Task: estimate the OFR2 result for tetragonal Co4AlB (I422, #97) (remark: doubtful: it includes the strain energy of another functional's geometry).
Answer: energy of mixing from Co2B and Co2Al in the I4/mcm structure 122.6 meV/atom